Computed values

With r2SCAN, we obtain for Zr2Pt2Se7Te (P3m1) a density of states N(E) averaged over approximately E_F ± 0.4 eV of 0.176 states/eV per atom. With PBEsol, we obtain for Hf2ZrPt3Ni3Zn3 (Imm2) a density of states N(E) averaged over approximately E_F ± 0.4 eV of 0.611 states/eV per atom and a frequency of the highest optical mode at Γ in the computed cell of 213.4 cm-1. Calculations on cubic Sc2C (Fd-3m) with MS-PBEl yield a density of states N(E) averaged over approximately E_F ± 0.4 eV of 0.575 states/eV per atom. Calculations on orthorhombic AuAg5Hf6 (Cmm2) with N12 yield a density of states N(E) averaged over approximately E_F ± 0.4 eV of 0.505 states/eV per atom. Calculations on Ti4PtS5Se5 (P3m1) with optB88-vdW yield a density of states N(E) averaged over approximately E_F ± 0.4 eV of 0.344 states/eV per atom. Calculations on rhombohedral Ge3ScGaTe6 (R3m) with HSE06 yield a density of states N(E) averaged over approximately E_F ± 0.4 eV of 0.274 states/eV per atom. With SCAN, we obtain for hexagonal GaCuZr (P-6m2) a density of states N(E) averaged over approximately E_F ± 0.4 eV of 0.387 states/eV per atom. Calculations on cubic SnLa3O (Pm-3m) with BLYP yield a density of states N(E) averaged over approximately E_F ± 0.4 eV of 1.051 states/eV per atom. Calculations on tetragonal Cr4Ti4C3N (I4mm) with r2SCAN yield a density of states N(E) averaged over approximately E_F ± 0.4 eV of 0.386 states/eV per atom. With LDA, we obtain for tetragonal GaVHf (P4/nmm) a density of states N(E) averaged over approximately E_F ± 0.4 eV of 0.892 states/eV per atom. With optB88-vdW, we obtain for orthorhombic In3Ni3Rh3ScY2 (Imm2) a density of states N(E) averaged over approximately E_F ± 0.4 eV of 0.665 states/eV per atom. Calculations on monoclinic Nb6C2ON3 (Cm) with HSE06 yield a density of states N(E) averaged over approximately E_F ± 0.4 eV of 0.114 states/eV per atom and a mixing energy relative to Nb3CN2 and Nb3CO2 in the Amm2 structure of -59.45 meV/atom.